Calculated properties

HSE06 predicts that aluminum-site tungsten in alpha-Al2O3 (remark: spin-orbit coupling matters here, and is left out; less sure for a partly filled d or f shell; the host's gap may be too narrow) has a (+3/+2) level relative to the valence band maximum of 2.33 eV, a (+3/+2) level's depth below the conduction band minimum of 5.78 eV, a (+2/+1) level relative to the valence band maximum of 3.16 eV, a (+2/+1) level's depth below the conduction band minimum of 4.95 eV, a (+1/0) level relative to the valence band maximum of 4.27 eV and a (+1/0) level's depth below the conduction band minimum of 3.84 eV.
RPBE//rev-vdW-DF2 gives the MoCl4* + SiI3* → MoCl3* + SiClI3* step on the (112) surface of tetragonal MoSi2 with Si termination (remark: this method puts whole depositions too far uphill; an adsorbate has partly split) a reaction energy with each species adsorbed separately of -1.72 eV.
transition-state theory on r²SCAN+rVV10 gives the reaction O-H* + Ru(EtCp)(dmpd) → O-Ru(EtCp)* + Hdmpd (Ru(EtCp)(dmpd) = (2,4-dimethylpentadienyl)(ethylcyclopentadienyl)ruthenium) at a full inhibitor layer of bis(dimethylamino)dimethylsilane (bound by SiMe2(NMe2)2 + H* → SiC4H12N* + C2H7N; 2.1 per nm²), less one molecule per cell, on amorphous SiO2 with 4.1 OH/nm² (1.45 nm² slab cell, gas phase at 10 Pa) (remark: not checked against measurements; from a constrained structure, not a true saddle; one patch of a glass that a learned potential made; the reference layer relaxed to a lower form; the slab has a lower form; with estimated vibrations) a k_B T² d ln k/dT for the reaction from the adsorbed state at 250 °C of 1.13 eV, a lg(A/s⁻¹) for the forward reaction of the adsorbed reactant, T = 250 °C of 13.4, a log10[k(250 °C)/s⁻¹] for the adsorbed precursor state reacting of 2.5, a lg(k_rev/s⁻¹), T = 250 °C of 11.5 and a lg of the reactive collision probability at the surface at 250 °C of -10.1.
ωB97M-V//r²SCAN+rVV10 gives the reaction Fe* + Hacac(g) → Fe(acac)* + H* (on O) at a top Fe atom (originally bonded to 5 O) on clean (01-12) facet of α-Fe2O3 (cell area 1.35 nm²) (remark: not checked against measurements) a reaction energy for uptake of the ligand of -2.49 eV.
PBEsol ΔSCF on r²SCAN geometries gives gallium-site tin in InGaZnO4 in P2/m (Ga and Zn ordered in rows, charge +1, atom: O with 1 Ga at 1.91 Å, 1 Sn at 1.99 Å and 2 Zn at 2.01 to 2.39 Å, 2.0 Å from the defect) (remark: such values missed their lab check) an O 1s core-level shift relative to the same site in the perfect crystal of 0.68 eV and an O 1s core-level shift with respect to the site-averaged pristine bulk value of 0.94 eV.
HSE06 predicts that interstitial O in amorphous In-Ga-Zn-O with an In:Ga:Zn atomic ratio of 3:1:2 (peroxide-type site, coordination in charge state 0: O_a (Ga 1.86 Å, In 2.27 Å), O_b (Zn 2.02 Å, In 2.32 Å)) (remark: a learned potential made the glass; not checked against measurements, and a related check on crystals missed; one site in one model) has a (0/-2) level relative to the valence band maximum of 1.82 eV.
rev-vdW-DF2 gives a substitutional Sn atom in the top layer of Ir(100) (remark: the real surface reconstructs, unlike this one) a height of Sn relative to the top atomic plane of the clean surface of 0.58 angstrom, an off-site displacement of Sn of 0.58 angstrom, a d_min(Sn–Ir) of 2.84 angstrom, a Bader charge on Sn of 0.70 e and a maximum atomic displacement d_max in the host of 0.05 angstrom.
PBEsol (partly with r²SCAN force constants) + T-matrix and Boltzmann transport gives carbon-site oxygen in 4H-SiC in P63mc (4H phase, 1×10²⁰ cm⁻³ defects on C h sites, charge state +1, 1 unpaired spin each, without free-carrier scattering, orientationally averaged) (remark: the same calculation in r2SCAN missed its lab check on dopants that give free carriers; leaves out scattering by the defect's spin or reorientation; from a small supercell, whose images affect the defect strongly) a lattice thermal conductivity κ_L at 300 K in the mass-only approximation for defect scattering of 421 W/mK.
PBEsol on r²SCAN+rVV10 geometries gives anatase TiO2:N,F (1 N and 1 F at O sites, 16-formula-unit cell) (lowest-energy configuration found, zero stress, space group Pmm2, ideal anatase axes a ≤ b) (remark: not checked against measurements) an a-axis Born effective charge averaged over the Ti atoms of 6.48 e, a mean Born charge of titanium in the b direction of 6.34 e, an average Born effective charge of Ti along the c axis of 5.67 e, an a-axis Born effective charge averaged over the O atoms of -3.40 e, a mean Born charge of oxygen in the b direction of -3.08 e and an average Born effective charge of O along the c axis of -2.86 e.
B2GP-PLYP-D3(BJ)//ωB97X-D3(BJ) gives gaseous ZrCl2 (name: zirconium dichloride) (remark: not checked against measurements) an adiabatic IP of 7.23 eV, an EA_v of 1.33 eV, an electron affinity (adiabatic) of 1.47 eV and an anion vertical detachment energy of 1.50 eV.
r²SCAN+rVV10//rev-vdW-DF2 gives MoO2I on O/Mo(110) at an O precoverage of 6.2 atoms/nm² (A = 1.12 nm²) (remark: the same calculation in rev-vdW-DF2 missed its lab check on clean surfaces; the layer rearranges into a higher form than its reference, and a lower one may exist) an adsorption energy ΔE_ads (exothermic negative) of -5.01 eV.
transition-state theory on optB88-vdW//r²SCAN+rVV10 predicts that the reaction [C2H3O2]* + Hf(NEtMe)4 → NEtMe* + [C2H3O2]Hf(NEtMe)3* (Hf(NEtMe)4 = tetrakis(ethylmethylamido)hafnium) at a full inhibitor layer of acetic acid (bound by AcOH → C2H3O2* + ½ H2; 7.4 per nm²) on pristine W(110) (1.48 nm² slab cell, gas phase at 10 Pa) (remark: not checked against measurements; a surface atom is drawn up, over an unknown barrier; from a constrained structure, not a true saddle; the final products' energy is unknown; with estimated vibrations) has a log10 of the net rate per site in s⁻¹ at 150 °C, ignoring competing reactions of -91.5, a log10 of the net rate per site in s⁻¹ at 250 °C, ignoring competing reactions of -75.4 and a log10 of the net rate per site in s⁻¹ at 350 °C, ignoring competing reactions of -64.5.
r²SCAN+rVV10 predicts that a C atom (in C7H13N2Zr; bonded to H, 2 C and Zr; one of 5 alike) of the adsorbed product of the step N-Zr(C5H5)(NMe2)2* + NH3 → N-Zr(C5H5)(NH2)(NMe2)* + HNMe2 (earlier: ZrCp(NMe2)3 binds at N-H and loses NMe2 as HNMe2) on β-Si3N4(0001) (6.0 NH2/nm², 6.0 NH/nm²) (adsorbed at an areal density of 0.67/nm²) (remark: the product may have lower forms) has a C–H bond length of 1.08 angstrom, a C-C bond distance of 1.41 angstrom, a C–Zr bond length of 2.55 angstrom and a perpendicular height above the outermost heavy atom of the adsorbate-free substrate of 4.2 angstrom.
LDA gives the nonpolar orthorhombic Pbcn polymorph of HfO2 at an Ce cation fraction of 6.25% (polar-phase (111) in-plane lattice, ε_∥ = +3%, this phase in its lowest-energy epitaxial orientation, single quasirandom Hf30Ce2O64 supercell) (remark: not checked against measurements) an energy relative to the polar o-phase (Pca2_1) film of 70.3 meV per formula unit.
LAK on r²SCAN geometries gives an O atom (bonded to 3 In and 1 Ga; 3.72 Å from the defect) at interstitial H (charge -1; as H on metal; nearest metals Ga at 1.7 Å, In at 2.0 Å, Ga at 3.3 Å, In at 3.3 Å and In at 3.4 Å) in amorphous In-Ga oxide (In:Ga = 1:1) (remark: such values missed their lab check; a learned potential made the glass; usually not the lowest form at this charge) a C_Q (e²qQ/h) of ¹⁷O of -1.27 MHz.
LAK on r²SCAN geometries predicts that an In atom (bonded to 5 O; 2.95 Å from the defect) at interstitial H (charge -1; as H on metal; nearest metals Ga at 1.6 Å, Zn at 1.9 Å, Zn at 2.3 Å, In at 3.0 Å and Zn at 3.2 Å) in amorphous In-Ga-Zn oxide (In:Ga:Zn = 1:1:2) (remark: such values missed their lab check, which had only other elements; a learned potential made the glass; usually not the lowest form at this charge; includes a lasting rearrangement of the glass) has a ¹¹⁵In quadrupole coupling C_Q (eQV_zz/h) of -126 MHz.